Calculations on dissociation of adsorbed Si₂ into 2 adsorbed Si atoms on Ru(101̄5) with RPBE//rev-vdW-DF2 (remark: an adsorbate's atoms are at most weakly bonded to each other) yield an activation barrier relative to the adsorbed reactant of 0.75 eV.